SnSe2 monolayer supported on a polar α-In2Se3-like Al2Se3 monolayer, 1×1 on 1×1 cells, the polar layer strained to fit by r2SCAN+rVV10 (remark: not checked against measurements) → biaxial strain of the α-In2Se3-type Al2Se3 layer 1.8 %, magnitude of the vacuum-level difference across a freestanding α-In2Se3-type Al2Se3 layer on this lattice 1.890 V, biaxial strain in the SnSe2 layer 0.00 %